| Crystal | Space group | System | Method | E_surf [J m⁻²] |
|---|---|---|---|---|
| orthorhombic Nb6Si5 | Ibam, #72 | (011) surface | r2SCAN meta-GGA | 2.07 |
| monoclinic ordered HgGa2Ge0.5Si0.5P4 | Pm, #6 | (012) surface | r2SCAN meta-GGA | 0.65 |